Simulation summary

| Formula | Case | Functional | Remark | Energy relative to the polar orthorhombic Pca2_1 phase [meV per formula unit] |
|---|---|---|---|---|
| antipolar orthorhombic (Pbca) HfO2 with La on 3.12% of the cation sites and V on 3.12% of the cation sites | stress-free, one quasi-random Hf30LaVO64 cell | r2SCAN+rVV10 | not checked against measurements | -16.1 |